Relaxed structures from a DFT study of Mo on Si's site at the Lomer edge dislocation in Si (Fd-3m)

They can include metastable forms and reference structures, such as a clean host or a free molecule. Learned potentials proposed many of the starting structures, and made any amorphous part.

The defect in the dipole's cell (MoSi559, net moment 2 μB), relaxed in r2SCAN:
560
Lattice="19.118 -19.3038 -1.9265 19.1181 19.3038 1.9234 0 0 15.3992" pbc="T T T"
Si 19.19 -17.248 -0.002
Si 21.209 -15.867 -0.002
Si 17.379 -15.841 -0.002
Si 15.889 -11.676 -0.002
Si 19.624 -11.738 -0.002
Si 23.465 -11.734 -0.002
Si 12.124 -11.552 -0.002
Si 25.447 -10.373 -0.002
Si 14.049 -10.284 -0.002
Si 17.78 -10.315 -0.002
Si 21.548 -10.345 -0.002
Si 8.277 -6.472 -0.001
Si 12.124 -6.464 -0.001
Si 15.848 -6.279 -0.001
Si 19.542 -6.182 -0.002
Si 23.401 -6.17 -0.002
Si 27.362 -6.049 -0.002
Si 31.278 -6.037 -0.002
Si 10.199 -5.236 -0.001
Si 6.496 -5.021 -0.001
Si 13.909 -5.012 -0.001
Si 17.606 -4.78 -0.002
Si 21.409 -4.796 -0.002
Si 25.305 -4.76 -0.002
Si 33.339 -4.74 -0.002
Si 29.318 -4.578 -0.002
Si 9.03 -1.23 -0.001
Si 11.421 -1.233 0
Si 22.753 -0.858 -0.002
Si 5.414 -0.765 0
Si 1.54 -0.708 0
Si 15.084 -0.717 -0.002
Si 35.9 -0.665 -0.003
Si 26.687 -0.577 -0.003
Si 31.959 -0.545 -0.003
Si 19.307 -0.327 -0.001
Si 19.301 -1.923 1.848
Si 18.845 -18.593 1.924
Si 17.572 -14.484 1.923
Si 21.389 -14.496 1.923
Si 19.525 -13.106 1.922
Si 23.391 -13.137 1.922
Si 15.818 -12.991 1.923
Si 10.194 -9.011 1.923
Si 14.057 -8.996 1.921
Si 17.784 -8.976 1.921
Si 21.55 -8.954 1.923
Si 25.45 -8.939 1.923
Si 29.314 -8.932 1.924
Si 8.261 -7.75 1.923
Si 12.127 -7.742 1.922
Si 15.903 -7.603 1.918
Si 19.63 -7.555 1.92
Si 23.472 -7.573 1.922
Si 27.38 -7.492 1.925
Si 10.209 -3.989 1.923
Si 6.596 -3.717 1.922
Si 13.837 -3.701 1.918
Si 17.475 -3.361 1.88
Si 21.234 -3.433 1.933
Si 25.206 -3.387 1.943
Si 33.466 -3.342 1.923
Si 29.324 -3.118 1.924
Si 8.521 -2.471 1.919
Si 11.902 -2.474 1.924
Si 4.992 -2.099 1.925
Si 15.44 -2.076 1.912
Si 35.57 -2.019 1.922
Si 27.075 -1.913 1.93
Si 31.57 -1.896 1.923
Si 7.935 1.896 1.924
Si 12.444 1.896 1.921
Si 3.933 2.022 1.925
Si 16.421 2.031 1.914
Si 24.06 2.041 1.9
Si 34.507 2.102 1.922
Si 27.591 2.462 1.92
Si 30.98 2.479 1.922
Si 10.189 3.107 1.923
Si 6.039 3.342 1.924
Si 14.324 3.35 1.925
Si 22.027 3.383 1.879
Si 25.651 3.692 1.909
Si 32.906 3.723 1.921
Si 29.281 3.986 1.922
Si 8.255 7.48 1.924
Si 12.126 7.483 1.925
Si 16.025 7.579 1.926
Si 19.872 7.563 1.925
Si 23.6 7.612 1.921
Si 27.372 7.741 1.921
Si 10.192 8.924 1.925
Si 14.048 8.941 1.925
Si 17.949 8.959 1.925
Si 21.718 8.983 1.922
Si 25.447 9.001 1.922
Si 29.306 9.01 1.922
Si 23.685 12.996 1.923
Si 16.113 13.138 1.924
Si 19.978 13.11 1.924
Si 18.114 14.499 1.924
Si 21.931 14.488 1.923
Si 23.123 -2.091 1.956
Si 20.121 2.029 1.985
Si 18.212 3.491 1.957
Si 19.194 -17.248 3.848
Si 21.211 -15.867 3.848
Si 17.384 -15.84 3.848
Si 15.889 -11.676 3.847
Si 19.623 -11.738 3.847
Si 23.465 -11.734 3.847
Si 12.124 -11.552 3.846
Si 25.447 -10.373 3.848
Si 14.049 -10.285 3.845
Si 17.779 -10.314 3.846
Si 21.548 -10.346 3.847
Si 8.276 -6.476 3.85
Si 12.125 -6.464 3.845
Si 15.857 -6.267 3.828
Si 19.533 -6.188 3.846
Si 23.402 -6.174 3.85
Si 31.277 -6.035 3.848
Si 10.198 -5.238 3.847
Si 6.497 -5.021 3.846
Si 13.91 -5.01 3.841
Si 17.615 -4.758 3.812
Si 21.401 -4.813 3.849
Si 33.339 -4.74 3.848
Si 9.009 -1.242 3.848
Si 11.392 -1.244 3.849
Si 5.412 -0.765 3.85
Si 14.986 -0.759 3.844
Si 1.538 -0.708 3.85
Si 18.851 -0.712 3.844
Si 22.721 -0.686 3.841
Si 35.9 -0.665 3.847
Si 26.663 -0.553 3.846
Si 31.956 -0.543 3.847
Si 7.547 0.544 3.849
Si 12.847 0.547 3.846
Si 3.603 0.667 3.85
Si 16.788 0.68 3.841
Si 24.52 0.749 3.848
Si 34.091 0.768 3.847
Si 28.111 1.242 3.849
Si 30.493 1.244 3.847
Si 10.19 4.569 3.848
Si 6.165 4.74 3.849
Si 21.896 4.77 3.829
Si 25.587 5.001 3.836
Si 33.008 5.025 3.846
Si 29.302 5.236 3.845
Si 8.228 6.032 3.849
Si 19.966 6.191 3.846
Si 23.651 6.276 3.83
Si 27.372 6.458 3.841
Si 31.224 6.474 3.844
Si 17.954 10.349 3.849
Si 21.723 10.32 3.847
Si 25.454 10.289 3.846
Si 16.036 11.736 3.849
Si 19.879 11.742 3.848
Si 23.614 11.681 3.847
Si 22.122 15.844 3.849
Si 18.294 15.869 3.849
Si 20.312 17.251 3.848
Si 27.365 -6.053 3.856
Si 25.31 -4.769 3.863
Si 29.317 -4.577 3.85
Si 20.652 0.711 3.879
Si 14.207 4.745 3.852
Si 18.078 4.843 3.876
Si 12.148 6.037 3.851
Si 16.084 6.19 3.86
Si 14.055 10.374 3.85
Si 12.13 11.821 3.85
Si 18.846 -18.592 5.773
Si 17.573 -14.483 5.773
Si 21.389 -14.496 5.773
Si 19.526 -13.105 5.773
Si 23.392 -13.137 5.772
Si 15.82 -12.989 5.773
Si 10.192 -9.015 5.772
Si 14.059 -8.991 5.765
Si 17.78 -8.978 5.771
Si 21.547 -8.955 5.772
Si 25.449 -8.94 5.774
Si 29.315 -8.933 5.776
Si 8.255 -7.758 5.773
Si 12.125 -7.743 5.77
Si 15.906 -7.595 5.757
Si 19.624 -7.558 5.771
Si 23.47 -7.575 5.773
Si 27.381 -7.495 5.778
Si 10.196 -3.993 5.773
Si 6.586 -3.721 5.773
Si 13.811 -3.718 5.772
Si 17.393 -3.453 5.769
Si 21.215 -3.443 5.773
Si 25.166 -3.351 5.773
Si 33.462 -3.34 5.772
Si 29.313 -3.112 5.773
Si 8.508 -2.476 5.772
Si 11.885 -2.478 5.774
Si 4.988 -2.099 5.774
Si 15.406 -2.092 5.77
Si 19.203 -2.051 5.773
Si 23.055 -2.029 5.772
Si 35.567 -2.019 5.772
Si 27.056 -1.9 5.773
Si 31.565 -1.894 5.772
Si 7.937 1.894 5.774
Si 12.448 1.894 5.773
Si 3.935 2.021 5.774
Si 16.446 2.022 5.772
Si 20.299 2.057 5.791
Si 24.099 2.089 5.772
Si 34.515 2.102 5.772
Si 27.618 2.479 5.773
Si 30.994 2.478 5.772
Si 10.192 3.109 5.774
Si 6.041 3.342 5.774
Si 14.34 3.344 5.774
Si 18.28 3.444 5.778
Si 22.112 3.449 5.776
Si 25.691 3.716 5.772
Si 32.916 3.724 5.772
Si 29.307 3.995 5.773
Si 8.255 7.48 5.774
Si 12.127 7.484 5.775
Si 16.024 7.585 5.781
Si 19.879 7.562 5.772
Si 23.597 7.602 5.76
Si 27.371 7.737 5.767
Si 10.192 8.924 5.776
Si 14.047 8.944 5.778
Si 17.953 8.956 5.773
Si 21.722 8.983 5.771
Si 25.444 8.995 5.765
Si 29.304 9.008 5.768
Si 23.686 12.995 5.771
Si 16.113 13.138 5.775
Si 19.978 13.109 5.774
Si 18.114 14.498 5.774
Si 21.931 14.487 5.773
Si 19.194 -17.248 7.698
Si 21.211 -15.867 7.697
Si 17.384 -15.84 7.698
Si 15.888 -11.675 7.699
Si 19.621 -11.737 7.698
Si 23.464 -11.734 7.697
Si 12.131 -11.542 7.7
Si 25.447 -10.375 7.697
Si 14.056 -10.271 7.699
Si 17.777 -10.313 7.698
Si 21.546 -10.345 7.697
Si 8.271 -6.478 7.697
Si 12.116 -6.47 7.698
Si 15.83 -6.304 7.698
Si 19.528 -6.194 7.697
Si 23.396 -6.172 7.697
Si 27.352 -6.041 7.697
Si 31.273 -6.033 7.698
Si 10.192 -5.241 7.697
Si 6.492 -5.023 7.699
Si 13.9 -5.02 7.698
Si 17.58 -4.81 7.698
Si 21.395 -4.811 7.698
Si 25.289 -4.747 7.697
Si 33.336 -4.739 7.697
Si 29.311 -4.573 7.697
Si 9.005 -1.244 7.698
Si 11.387 -1.245 7.699
Si 5.41 -0.766 7.699
Si 14.979 -0.763 7.698
Si 1.538 -0.709 7.699
Si 18.849 -0.71 7.698
Si 22.722 -0.676 7.698
Si 35.9 -0.665 7.697
Si 26.663 -0.548 7.697
Si 31.958 -0.543 7.697
Si 7.545 0.544 7.699
Si 12.843 0.545 7.699
Si 3.602 0.667 7.699
Si 16.785 0.671 7.698
Si 20.658 0.704 7.698
Si 24.527 0.757 7.698
Si 34.092 0.768 7.697
Si 28.117 1.244 7.697
Si 30.499 1.246 7.698
Si 10.192 4.57 7.699
Si 6.166 4.739 7.699
Si 14.214 4.741 7.699
Si 18.103 4.815 7.698
Si 21.922 4.818 7.698
Si 25.602 5.02 7.698
Si 33.011 5.026 7.697
Si 29.312 5.243 7.698
Si 8.229 6.032 7.699
Si 12.153 6.034 7.698
Si 16.101 6.175 7.699
Si 19.972 6.197 7.698
Si 23.675 6.308 7.698
Si 27.386 6.47 7.698
Si 31.232 6.482 7.699
Si 17.958 10.347 7.699
Si 21.726 10.319 7.697
Si 25.447 10.276 7.697
Si 14.052 10.379 7.699
Si 16.038 11.735 7.699
Si 19.88 11.741 7.698
Si 23.616 11.68 7.696
Si 12.127 11.825 7.7
Si 22.118 15.844 7.698
Si 18.291 15.87 7.698
Si 20.308 17.251 7.698
Si 18.846 -18.593 9.623
Si 17.571 -14.483 9.623
Si 21.388 -14.496 9.622
Si 19.524 -13.105 9.623
Si 23.39 -13.137 9.622
Si 15.818 -12.989 9.624
Si 10.196 -9.009 9.626
Si 14.061 -8.989 9.632
Si 17.781 -8.978 9.625
Si 21.548 -8.955 9.623
Si 25.449 -8.94 9.621
Si 29.315 -8.933 9.618
Si 8.261 -7.749 9.626
Si 12.129 -7.74 9.627
Si 15.907 -7.594 9.64
Si 19.625 -7.558 9.625
Si 23.47 -7.575 9.621
Si 27.381 -7.495 9.616
Si 10.195 -3.994 9.623
Si 6.586 -3.721 9.624
Si 13.811 -3.718 9.624
Si 17.393 -3.453 9.626
Si 21.215 -3.443 9.622
Si 25.166 -3.351 9.621
Si 33.462 -3.341 9.622
Si 29.313 -3.112 9.622
Si 8.508 -2.476 9.624
Si 11.885 -2.479 9.623
Si 4.987 -2.099 9.624
Si 15.405 -2.092 9.625
Si 19.203 -2.051 9.622
Si 23.055 -2.029 9.623
Si 35.567 -2.019 9.622
Si 27.056 -1.9 9.621
Si 31.566 -1.894 9.622
Si 7.937 1.894 9.624
Si 12.448 1.894 9.624
Si 3.935 2.021 9.624
Si 16.446 2.022 9.625
Si 20.299 2.057 9.605
Si 24.099 2.089 9.624
Si 34.515 2.102 9.621
Si 27.618 2.479 9.621
Si 30.995 2.479 9.624
Si 10.192 3.109 9.624
Si 6.041 3.341 9.623
Si 14.34 3.344 9.623
Si 18.28 3.444 9.619
Si 22.112 3.45 9.62
Si 25.691 3.716 9.623
Si 32.917 3.725 9.623
Si 29.307 3.994 9.622
Si 8.255 7.479 9.624
Si 12.129 7.481 9.623
Si 16.025 7.585 9.616
Si 19.88 7.562 9.624
Si 23.599 7.603 9.635
Si 27.374 7.74 9.628
Si 10.194 8.92 9.623
Si 14.048 8.944 9.62
Si 17.953 8.956 9.624
Si 21.723 8.984 9.624
Si 25.445 8.996 9.63
Si 29.307 9.012 9.625
Si 23.683 12.993 9.622
Si 16.111 13.138 9.623
Si 19.977 13.109 9.623
Si 18.112 14.498 9.623
Si 21.929 14.487 9.623
Si 19.19 -17.248 11.548
Si 21.209 -15.867 11.547
Si 17.379 -15.841 11.547
Si 15.889 -11.676 11.549
Si 19.623 -11.738 11.548
Si 23.465 -11.734 11.547
Si 25.447 -10.373 11.547
Si 21.548 -10.346 11.548
Si 19.533 -6.188 11.549
Si 23.402 -6.174 11.544
Si 27.365 -6.053 11.538
Si 31.278 -6.036 11.546
Si 21.402 -4.813 11.546
Si 25.31 -4.769 11.531
Si 33.338 -4.74 11.547
Si 29.317 -4.577 11.544
Si 9.01 -1.242 11.549
Si 11.392 -1.244 11.549
Si 5.412 -0.765 11.549
Si 1.538 -0.708 11.549
Si 35.9 -0.665 11.546
Si 26.662 -0.553 11.548
Si 31.956 -0.543 11.547
Si 7.547 0.544 11.549
Si 3.603 0.667 11.549
Si 20.652 0.711 11.518
Si 24.52 0.75 11.548
Si 34.091 0.768 11.546
Si 28.111 1.242 11.545
Si 30.494 1.244 11.548
Si 10.19 4.569 11.549
Si 6.165 4.739 11.548
Si 14.208 4.744 11.546
Si 18.078 4.843 11.521
Si 33.008 5.027 11.548
Si 29.304 5.239 11.548
Si 8.228 6.032 11.549
Si 12.149 6.035 11.547
Si 16.084 6.19 11.538
Si 19.966 6.191 11.55
Si 31.226 6.479 11.547
Si 17.954 10.349 11.548
Si 21.724 10.321 11.549
Si 25.454 10.29 11.55
Si 14.055 10.374 11.547
Si 16.036 11.736 11.548
Si 19.879 11.742 11.548
Si 23.614 11.682 11.549
Si 12.129 11.821 11.547
Si 22.118 15.844 11.548
Si 18.291 15.869 11.548
Si 20.308 17.251 11.548
Si 12.124 -11.551 11.55
Si 14.049 -10.284 11.551
Si 17.78 -10.314 11.55
Si 8.278 -6.472 11.551
Si 12.126 -6.462 11.552
Si 15.858 -6.266 11.568
Si 10.2 -5.235 11.551
Si 6.497 -5.019 11.552
Si 13.911 -5.008 11.557
Si 17.616 -4.757 11.583
Si 14.986 -0.759 11.552
Si 18.851 -0.713 11.552
Si 22.721 -0.686 11.555
Si 12.847 0.547 11.55
Si 16.788 0.68 11.555
Si 21.896 4.771 11.566
Si 25.588 5.002 11.558
Si 23.652 6.277 11.564
Si 27.374 6.459 11.553
Si 23.122 -2.091 13.44
Si 20.123 2.03 13.412
Si 18.213 3.491 13.439
Si 18.846 -18.593 13.473
Si 17.571 -14.485 13.473
Si 21.388 -14.496 13.472
Si 19.524 -13.107 13.472
Si 23.39 -13.137 13.472
Si 15.818 -12.991 13.473
Si 10.194 -9.011 13.474
Si 14.057 -8.995 13.474
Si 17.785 -8.976 13.475
Si 21.55 -8.954 13.472
Si 25.45 -8.939 13.472
Si 29.314 -8.932 13.471
Si 8.26 -7.75 13.474
Si 12.127 -7.742 13.474
Si 15.903 -7.603 13.478
Si 19.63 -7.555 13.475
Si 23.472 -7.573 13.472
Si 27.38 -7.492 13.47
Si 10.21 -3.987 13.475
Si 6.596 -3.716 13.476
Si 13.837 -3.7 13.479
Si 17.475 -3.36 13.516
Si 21.233 -3.433 13.462
Si 25.205 -3.387 13.452
Si 33.466 -3.342 13.472
Si 29.324 -3.118 13.47
Si 8.522 -2.471 13.478
Si 11.903 -2.472 13.475
Si 4.992 -2.099 13.474
Si 15.44 -2.076 13.484
Si 35.57 -2.019 13.471
Si 19.301 -1.923 13.548
Si 27.074 -1.914 13.464
Si 31.57 -1.896 13.471
Si 7.935 1.896 13.474
Si 12.444 1.895 13.476
Si 3.933 2.022 13.474
Si 16.422 2.031 13.483
Si 24.06 2.043 13.495
Si 34.507 2.103 13.471
Si 27.592 2.464 13.473
Si 30.981 2.48 13.473
Si 10.189 3.107 13.475
Si 6.039 3.342 13.473
Si 14.325 3.349 13.472
Si 22.027 3.385 13.516
Si 25.652 3.693 13.485
Si 32.906 3.724 13.472
Si 29.282 3.988 13.471
Si 8.254 7.48 13.473
Si 12.126 7.483 13.472
Si 16.026 7.579 13.471
Si 19.872 7.564 13.471
Si 23.6 7.613 13.474
Si 27.372 7.742 13.473
Si 10.191 8.924 13.472
Si 14.048 8.941 13.472
Si 17.949 8.959 13.472
Si 21.718 8.983 13.473
Si 25.447 9.001 13.473
Si 29.306 9.011 13.473
Si 23.686 12.996 13.474
Si 16.112 13.138 13.473
Si 19.978 13.11 13.473
Si 18.113 14.499 13.473
Si 21.931 14.488 13.473
Si 7.551 0.544 15.399
Si 12.892 0.554 15.399
Si 3.605 0.667 15.399
Si 16.931 0.711 15.398
Si 24.503 0.672 15.397
Si 34.091 0.767 15.396
Mo 21.319 1.228 15.399
Si 28.114 1.234 15.396
Si 30.496 1.241 15.397
Si 10.188 4.571 15.398
Si 6.164 4.74 15.398
Si 14.203 4.745 15.398
Si 18.081 4.821 15.398
Si 21.893 4.809 15.397
Si 25.589 5.012 15.397
Si 33.007 5.025 15.397
Si 29.3 5.235 15.397
Si 8.227 6.033 15.398
Si 12.146 6.038 15.398
Si 16.088 6.181 15.398
Si 19.951 6.199 15.398
Si 23.66 6.296 15.397
Si 27.376 6.463 15.397
Si 31.223 6.473 15.397
Si 17.954 10.348 15.398
Si 21.722 10.321 15.397
Si 25.453 10.288 15.398
Si 14.054 10.373 15.398
Si 16.036 11.735 15.398
Si 19.878 11.742 15.398
Si 23.613 11.681 15.398
Si 12.13 11.821 15.398
Si 22.122 15.845 15.398
Si 18.294 15.87 15.398
Si 20.311 17.251 15.398
